Formula & Symmetry & Case & Theory & Remark & Result \\
\hline
MoTiHf$_{2}$N$_{2}$ & Amm2, No. 38 & - & optB88-vdW & - & density of states within about 0.4 eV of the Fermi energy 0.550 states/eV per atom \\
RuLa$_{2}$Ca & C2/m, No. 12 & - & r2SCAN+SOC & - & density of states within about 0.4 eV of the Fermi energy 0.791 states/eV per atom \\
B2 PdCu & Pm-3m & Al substituting for Cu, 1 in 16 & LDA & - & density of states within about 0.4 eV of the Fermi energy 0.721 states/eV per atom \\
CuHg2GaSe4 & I-42m & neutral Cu-on-Ga antisite, 32-atom cell, from the pure elements & r2SCAN+rVV10 & - & E$_{form}$ 1.6 eV \\
ordered W$_{0.5}$Mo$_{0.5}$Al$_{5}$ & P312, No. 149 & aluminum-site tin (SnAl) (site 1 of 5), on 1 of 30 sublattice sites & r²SCAN & - & density of states within about 0.4 eV of the Fermi energy 0.195 states/eV per atom \\
CoIr & I4$_{1}$/amd, No. 141 & - & TM & - & density of states within about 0.2 eV of the Fermi energy 1.157 states/eV per atom; mean Fermi speed 3.789 10⁵ m/s; electron spin polarization in an energy window around E$_{F}$ -12.39 %; maximum site-projected spin moment 1.040 μB \\
LaBa$_{8}$(100) & I4/mmm, No. 139 & slab thickness = 12.6 Å & HSE06 & doubtful: it includes the strain energy of another functional's geometry & surface energy per unit area 0.4 J m⁻² \\
Zr$_{3}$Hf$_{2}$ScN$_{6}$ & C2/m, No. 12 & - & SOGGA & - & density of states within about 0.4 eV of the Fermi energy 0.282 states/eV per atom \\
ordered PbSe$_{0.375}$Te$_{0.625}$ & P2/m, No. 10 & neutral lead monovacancy (VPb) (site 3 of 5), cell size N$_{atoms}$ = 32 & LDA & - & theoretical max. energy gap near E$_{F}$ 0.545 eV; theoretical gap between the highest occupied and lowest unoccupied levels 0.000 eV \\
PbIn$_{2}$HgICl$_{3}$ & Cm, No. 8 & - & LDA & doubtful: it includes the strain energy of another functional's geometry & mixing energy relative to HgIn$_{2}$PbCl$_{4}$ and HgIn$_{2}$PbI$_{4}$ in the C2/m structure 6.480 meV atom⁻¹ \\
AcKSeTe(11$\bar{2}$0) & R3m, No. 160 & slab thickness = 9.3 Å & r²SCAN & - & theoretical bandgap 2.5 eV \\
Pt$_{2}$Ni$_{2}$NbTa & Pmm2, No. 25 & - & PBEsol & - & density of states within about 0.4 eV of the Fermi energy 0.666 states/eV per atom; mixing energy relative to NbNiPt and TaNiPt in the Pmmn structure 2.131 meV atom⁻¹ \\
ordered In$_{0.75}$Ga$_{0.25}$Se & Cm, No. 8 & - & rev-vdW-DF2 & - & volume 29 A^3/atom \\
Y2ScIn3Se6 & C2/m & Cd substituting for In (site 2 of 2), 1 in 12 & PBEsol & doubtful: the moment doesn't fit the electron count, so bands are partly filled on this k-mesh & cell spin magnetic moment 0.746 μB; maximum site-projected spin moment 0.230 μB \\
LaCo2Ga5 & Immm & (100) surface, 6.0 Å film & PBEsol & - & work function φ 4.1 eV \\
Zr$_{3}$Hf$_{4}$N$_{7}$ & C2/m, No. 12 & neutral oxygen interstitial (O$_{i}$), cell size N$_{atoms}$ = 42 & r²SCAN & - & density of states within about 0.4 eV of the Fermi energy 0.283 states/eV per atom \\